compound, symmetry, case, functional, remark, result
Hf4N3, R-3m, (0001) plane strained biaxially by -3%, WC, -, density of states within about 0.2 eV of the Fermi level 0.472 states/eV per atom
Rb2BaPtO4, I-4m2, -, PBEsol, "doubtful: a missing or small moment may come from starting with too little spin, or none", density of states within about 0.2 eV of the Fermi level 1.357 states/eV per atom
MgY3Sn2, P4/mmm, lattice parameters set to MgY3Ga2 values, r2SCAN+rVV10, -, density of states within about 0.2 eV of the Fermi level 0.488 states/eV per atom
Ta5MoSi4, P4/m, -, r2SCAN, -, density of states within about 0.2 eV of the Fermi level 0.525 states/eV per atom
Mg2RhIn, Cmcm, +3.6% shear strain between [001] and [010], r2SCAN, -, density of states within about 0.2 eV of the Fermi level 0.405 states/eV per atom; energy relative to the unstrained cell 3.092 meV/atom; shear stress 1.441 GPa
Mo2WGe2, P4/mbm, lattice parameters set to Ti2WGe2 values, HSEsol, -, density of states within about 0.2 eV of the Fermi level 0.502 states/eV per atom
FeCoIn, P3m1, -, WC, -, density of states within about 0.2 eV of the Fermi level 0.922 states/eV per atom; spin polarisation near the Fermi level -45.97 %; largest spin moment on one atom 2.657 μB
MgPt2, Fd-3m, lattice parameters set to MgNi2 values, SCAN+rVV10, -, density of states within about 0.2 eV of the Fermi level 0.610 states/eV per atom